DFT results

PdCd₂ (No. 164) was studied in M06-SX, where its density of states within about 0.2 eV of the Fermi level equals 0.250 states/eV per atom and its mean Fermi velocity equals 12.36 10⁵ m/s.